First-principles data

Q: What does DFT (PBE) give for the sodium chromium selenide NaCrSe₂ (space group C2/m) (remark: not the ground state; doubtful)?
A: The electron band mass is 0.51 m_e.

Task: estimate the r2SCAN meta-GGA result for HfTi2SiO8 (space group C2/m).
Answer: electron band mass 1.16 m_e

Task: estimate the PBE+D3(BJ) result for Sb₂SSeI₂ (space group Pmn2₁) (-3% biaxial (001) strain at constant perpendicular cell length).
Answer: electron band mass 0.26 m_e

Q: What does DFT (PBE) give for the magnesium zirconium oxide Mg₂ZrO₄ (space group Fd3̄m)?
A: The electron band mass is 0.40 m_e.